First-principles data

Fr9Bi2Sb (Immm)
functional: r2SCAN+D4
theoretical band gap: 0.2 eV

Ru2VO6 (P42/mnm)
functional: HISS
theoretical band gap: 0.0 eV

CoNi4Cu3 (Cmmm)
functional: HSE06
remark: doubtful: it relaxed to a cell whose proportions differ from the given one's by over 8%
theoretical band gap: 0.0 eV

Y5Ti3N8 (I4/mmm), C2/m atomic arrangement with 58% mixed pairs
functional: HSE03
theoretical band gap: 0.0 eV

CdGaSbS (R3m), under biaxial strain of +1.5% in the (11-20) plane
functional: HSE06
theoretical band gap: 0.7 eV

VSb3Se8 (R-3m)
functional: sX-LDA
theoretical band gap: 0.0 eV

YCuSi (P4/nmm), at 1.5 GPa
functional: TPSS
theoretical band gap: 0.0 eV

Mo4Te7Se (Cm), under biaxial strain of -1.2% in the (100) plane
functional: rev-vdW-DF2
theoretical band gap: 0.7 eV

TaTiSi4 (P2/c), under biaxial strain of +0.75% in the (100) plane
functional: HSE06
theoretical band gap: 0.0 eV

C3H9ClGe (P21/m), at 4 GPa
functional: r2SCAN+D3(BJ)
theoretical band gap: 6.0 eV

K2NiF4-type Ca2GeO4, under biaxial strain of +1.5% in the (100) plane
functional: HSE06
theoretical band gap: 4.9 eV

ZrSn2PtS8 (P3m1), [1-100] axis strained uniaxially by +1%
functional: GLLB-SC
theoretical band gap: 1.5 eV